[r²SCAN] Cd2SnGeP4 in I-4, (100) surface: γ_surf = 0.80 J/m2
[G₀W₀@r2SCAN (with r2SCAN's spin-orbit coupling added)] Ga2GeSe in No. 122: calculated Eg^dir (G0W0+SOC) = 1.24 eV, calculated G₀W₀+SOC gap difference Eg(direct) − Eg(fundamental) = 0.00 eV
[r²SCAN] GaAlSb2 in R3m: electronic contribution to the dielectric constant from r2SCAN = 12.28
[Ziman's formula (on r2SCAN's electron-phonon coupling, with PBEsol's spin-orbit correction)] Y2CuSn6 in No. 65: phonon-limited TCR at 300 K (r2SCAN, including any SOC correction) = 0.348 % per K